First-principles data

- the reaction Rh(CH2CHCH2)(CO)2* → Rh(CH2CHCH2)(CO)* + CO* on Rh(211) precovered with 7.5 O per nm², 1.07 nm² cell: RPBE//rev-vdW-DF2 (remark: the layer rearranges into a higher form than its reference, and a lower one may exist; it binds differently on the clean surface) ΔΔE_TS (covered − clean, each vs. gas phase) 2.28 eV
- BH3* + Cl* → BH2* + HCl* on Ir(111) (7.8 Cl/nm² precoverage), 1.03 nm² cell: RPBE//rev-vdW-DF2 (remark: the layer rearranges into a higher form than its reference, and a lower one may exist; the search may have missed a lower arrangement of the layer; it binds differently on the clean surface; the clean surface's value is doubtful; further bonds break past the saddle) ΔΔE_TS (covered − clean, each vs. gas phase) 2.12 eV
- elementary step SiCl4(ads) → SiCl3(ads) + Cl(ads) on CsCl-structured RuSi(110) terminated by both Ru and Si, at CO precoverage of 6.2 nm⁻², 0.97 nm² cell: r2SCAN+rVV10//rev-vdW-DF2 (remark: the same calculation in rev-vdW-DF2 missed its lab check on clean surfaces' barriers; DFT didn't follow the whole path; the clean surface's value is doubtful) ΔΔE_TS (covered − clean, each vs. gas phase) 0.43 eV
- reaction ScCp2Cl* → Sc(cyclo[CCHCHCHCH])CpCl* + H* on Al/Sc-terminated Al3Sc(111) precovered with 6.9 Cl per nm², 2.03 nm² cell: RPBE//rev-vdW-DF2 ΔΔE_TS (covered − clean, each vs. gas phase) 1.55 eV